Calculated properties

According to revPBE+D3(BJ), In5P4Sb in I-4m2 (-1% uniaxial strain along [100]) has a calculated band gap of 0.22 eV.
According to PBE0, Mg2HfO4 in Imma has a calculated band gap of 6.69 eV.